Computed values

LaHS2 [P21/m] (-3% uniaxial strain along [100]) was studied in r²SCAN, where its lowest optical-branch frequency at the BZ center (negative for an imaginary mode) equals 69.41 cm-1.
Nb2TaMo [Pmmm] was studied in LDA, where its lowest optical-branch frequency at the BZ center (negative for an imaginary mode) equals 148.1 cm-1.
GaAl3AsSb3 [Amm2] (at 4 GPa) was studied in PBEsol, where its lowest optical-branch frequency at the BZ center (negative for an imaginary mode) equals 33.17 cm-1.
Within PBEsol, zinc blende indium nitride ((110) plane strained biaxially by -3%) is found to have a lowest optical-branch frequency at the BZ center (negative for an imaginary mode) of 468.0 cm-1.
Ag2HgSiS2Se2 [Fmm2] was studied in PET-OMAD-S (machine-learned potential), where its lowest optical-branch frequency at the BZ center (negative for an imaginary mode) equals 23.26 cm-1.
Y2BiO2 [I4/mmm] was studied in SevenNet-0 (machine-learned potential), where its lowest optical-branch frequency at the BZ center (negative for an imaginary mode) equals 43.25 cm-1.
NaAlS2 [R-3m] was studied in r²SCAN, where its lowest optical-branch frequency at the BZ center (negative for an imaginary mode) equals -109.2 cm-1, its average high-frequency dielectric constant equals 4.858 and its orientationally averaged refractive index in the long-wavelength limit equals 2.204.
ZrNiCu4 [F-43m] was studied in PET-OMat-S (machine-learned potential), where its lowest optical-branch frequency at the BZ center (negative for an imaginary mode) equals 84.13 cm-1.